Simulation summary

ScInGa2Al4O12 in Pm
functional: revPBE
remark: doubtful: it includes the strain energy of another functional's geometry
ΔE_mix vs. Pm ScGaAl2O6 and Pm InGaAl2O6: 1.773 meV atom⁻¹